Simulation summary

According to PBE0-D3(BJ), gaseous [InF3]2 has a smallest In-F interatomic distance, central atom to ligand of 1.913 Å, a longest center-to-ligand In-F distance of 2.097 Å, an intrinsic atomic orbital (IAO) charge of the central In atom of 1.70 e, a Bader charge of the central In atom of 2.12 e and a separation of the two central atoms of 3.302 Å.